Computed values

Calculations on the reaction La-O + HCl → La-Cl + H-O of one molecule with one La-O bond in LaAlO<sub>3</sub> (amorphous) (one 2.7 Å bond taken as typical, La (attacked, 7 O neighbours) and O (leaving, 2 Al and 2 La neighbours at 77°, 92° and 134° to the bond), once reacted) with r2SCAN+rVV10 (remark: a learned potential made the glass; other bonds change too; the molecule falls apart with no barrier; the attacked bond doesn't fully break) yield an atoms-in-molecules (AIM) charge on the La undergoing attack of 2.08 e, a Bader charge on the leaving O atom of -1.50 e, a net Bader charge on the reacting molecule's Cl of -0.77 e and a net Bader charge on the transferring H of 0.62 e.
With r2SCAN+rVV10, we obtain for the reaction La-O + HCl → La-Cl + H-O of one molecule with one La-O bond in La<sub>2</sub>Si<sub>2</sub>O<sub>7</sub> (amorphous) (one 2.64 Å bond taken as typical, La (attacked, 8 O neighbours) and O (leaving, 1 Si and 3 La neighbours at 94°, 98° and 113° to the bond), once reacted) (remark: a learned potential made the glass; other bonds change too; the molecule falls apart with no barrier; the attacked bond doesn't fully break) an atoms-in-molecules (AIM) charge on the La undergoing attack of 2.21 e, a Bader charge on the leaving O atom of -1.52 e, a net Bader charge on the reacting molecule's Cl of -0.74 e and a net Bader charge on the transferring H of 0.66 e.